Computed values

Ag$_2$Al (space group P2$_1$/m, No. 11), (010) surface, 8.9 Å thick; DFT (r2SCAN); density of states within about 0.2 eV of the Fermi energy 0.292 states/eV per atom
TiNb$_2$C (space group Pmn2$_1$, No. 31); MS0 (remark: doubtful: it includes the strain energy of another functional's geometry); alloy formation enthalpy from the Pmmn parent compounds Nb$_3$C and Ti$_3$C 4.619 meV/atom
TiNb$_2$CN$_2$ (space group I4/mmm, No. 139); rev-vdW-DF2 (remark: doubtful: it includes the strain energy of another functional's geometry); formation energy -1.20 eV/atom
CaGe$_2$As$_2$ (space group R-3m, No. 166); hybrid DFT (HSE06); density of states within about 0.2 eV of the Fermi energy 0.035 states/eV per atom
Ti$_2$ZrMoC$_4$ (space group R3m, No. 160); DFT (r2SCAN); formation energy -0.78 eV/atom
SrAu$_4$In (space group F-43m, No. 216); PET-OMat-S (machine-learned potential); incompressibility 79 GPa
Fe5Co6Ga (space group Immm); DFT-PBEsol; softest optical mode frequency at q = 0 (negative if unstable) 115.7 1/cm
La$_4$AgAl (space group P4/mmm, No. 123), (110) surface, 10.9 Å thick; vdW-DF3-opt2; work function 3.37 eV
Sc$_5$Ga$_2$Te (space group Fmmm, No. 69), neutral Ga vacancy, 32-atom host supercell, chemical potentials taken from the elemental phases; hybrid DFT (HSE06) (remark: doubtful: it includes the strain energy of another functional's geometry); formation energy E$_f$ 2.42 eV
V$_2$SiO$_5$ (space group I4$_1$/amd, No. 141), Al substitutional on Si, 1 in every 4 substituted; DFT (r2SCAN); lattice parameter along the a axis 5.369 Å; c 12.45 Å; average nearest-neighbor distance at the 4-coordinate dopant site 1.735 Å; per-atom volume change ΔV/V$_0$ 0.484 %
W$_2$Si (space group I4/mcm, No. 140); AM05; density of states within about 0.4 eV of the Fermi energy 0.588 states/eV per atom
RbNaMg$_2$P$_2$ (space group P4mm, No. 99); ωB97X; calculated largest energy gap near the Fermi level 6.193 eV; calculated energy separation between the highest filled and lowest empty states 6.193 eV
Ti$_4$ZnN$_2$ (space group Cmcm, No. 63), neutral N vacancy, 42-atom host supercell, chemical potentials taken from the elemental phases; DFT (r2SCAN); formation energy E$_f$ 4.65 eV
TiWN$_2$ (space group P3m1, No. 156), neutral W vacancy (site 2 of 2), supercell size: 32 atoms; DFT (r2SCAN); average outward movement of the atoms coordinating the defect site 0.093 Å; maximum host-atom displacement Δr$_{max}$ 0.283 Å
V$_2$Co$_3$NiSi$_6$ (space group R3m, No. 160), neutral vanadium-on-Si antisite defect (site 6 of 6), supercell size: 36 atoms; DFT (r2SCAN); density of states within about 0.4 eV of the Fermi energy 0.491 states/eV per atom
Li$_{17}$CoO$_{18}$ (space group C2, No. 5), intermediate pair; DFT-PBEsol; M$_{tot}$ per cell 4 Bohr magnetons; largest atomic spin magnetic moment 1.288 Bohr magnetons
PbAt2 (space group R-3m), sheet, 3 layers; hybrid DFT (HSE06); electron effective mass 0.18 m_0
ScGaAl6N8 (space group Pm), neutral N vacancy (site 2 of 8), 32-atom cell, from the pure elements; DFT (r2SCAN); formation energy E$_f$ 3.97 eV
B1 zirconium(III) nitride, Sb substitutional on Zr, 1 in every 16 substituted; DFT (LDA); density of states within about 0.4 eV of the Fermi energy 0.314 states/eV per atom
antifluorite dimagnesium germanide, (110) surface, 13.5 Å thick; MGGAC; electron affinity 3.17 eV
MgWO$_4$ (magnesium wolframate) (space group C2/c, No. 15), nanosheet, 2-layer; r2SCAN+rVV10; ionisation energy 8.72 eV
TaNbP$_4$ (space group P-1, No. 2); DFT (r2SCAN); V/N 16.0 Å³ per atom
NbCoGe (space group F-43m), neutral Nb vacancy, 48-atom cell, from the pure elements; r2SCAN+rVV10; formation energy E$_f$ 4.77 eV
Ti2Nb2CN3 (space group P4/mmm), neutral Nb-on-Ti antisite (next to 6 N), 32-atom cell, from the pure elements; r2SCAN+D3(BJ)-ATM; formation energy E$_f$ 1.59 eV
Zr$_2$Nb$_3$TaGe$_4$ (space group Pm, No. 6); DFT (LDA) (remark: doubtful: it includes the strain energy of another functional's geometry); alloy formation enthalpy from the P4/m parent compounds Zr$_5$TaGe$_4$ and Nb$_5$TaGe$_4$ -9.351 meV/atom
Y4Ag2InGa (space group R-3m); HSE12s; density of states within about 0.4 eV of the Fermi energy 0.536 states/eV per atom
Nb5WC2N4 (space group Imm2), Ta substituting for Nb (site 1 of 3), 1 in 10; DFT (r2SCAN); lattice parameter along the a axis 2.960 Å; lattice parameter b 17.18 Å; c 5.131 Å; average nearest-neighbor distance at the 6-coordinate dopant site 2.227 Å; per-atom volume change ΔV/V$_0$ -0.053 %
Ti$_2$Ag (space group I4/mmm, No. 139), Li substitutional on Ag, 1 in every 9 substituted; DFT (r2SCAN); density of states within about 0.4 eV of the Fermi energy 0.766 states/eV per atom
Hf$_3$Zr$_2$CN$_4$ (space group I4mm, No. 107), (110) surface, 9.1 Å thick; hybrid DFT (HSE06); calculated band gap 0.00 eV
TaNbW2 (space group P4/mmm), Cr substituting for Nb, 1 in 8; r2SCAN+SOC; density of states within about 0.4 eV of the Fermi energy 0.707 states/eV per atom
Mg$_2$Sn$_5$ (space group P4/mbm, No. 127), (100) surface, 10.4 Å thick; DFT (r2SCAN) (remark: doubtful: it includes the strain energy of another functional's geometry); surface energy per unit area 0.41 J/m^2
RhNiP (space group P4/nmm, No. 129), Al substitutional on Ni, 1 in every 8 substituted; DFT (LDA) (remark: doubtful: it includes the strain energy of another functional's geometry); substitution energy E$_{sub}$ 1.75 eV